Within r²SCAN shifted to the HSE06 gap, Sr4ScRh2O9 [P321] is found to have a refractive index at long wavelengths of 2.27, an electronic permittivity of 5.17, a refractive index at 589 nm of 1.96, a birefringence at long wavelengths of 0.526, a birefringence at 589 nm of 0.362 and an onset of direct absorption at 1 per μm of 1.66 eV.

Within r²SCAN shifted to the HSE06 gap, Ba3MoO6 [P21/c] is found to have a refractive index at long wavelengths of 2.12, an electronic permittivity of 4.49, a refractive index at 589 nm of 2.20, a birefringence at long wavelengths of 0.015, a birefringence at 589 nm of 0.016 and a Abbe number of 18.

SrPbSe2 [P4/mmm] was studied in r²SCAN shifted to the HSE06 gap with spin–orbit coupling, where its refractive index at long wavelengths equals 3.49, its electronic permittivity equals 12.2, its refractive index at 589 nm equals 3.91, its birefringence at long wavelengths equals 0.110, its birefringence at 589 nm equals 0.148 and its onset of direct absorption at 1 per μm equals 0.64 eV.

CaCdPH [P63mc] was studied in r²SCAN shifted to the HSE06 gap, where its refractive index at long wavelengths equals 2.72, its electronic permittivity equals 7.39, its refractive index at 589 nm equals 3.03, its birefringence at long wavelengths equals 0.152, its birefringence at 589 nm equals 0.254 and its onset of direct absorption at 1 per μm equals 2.56 eV.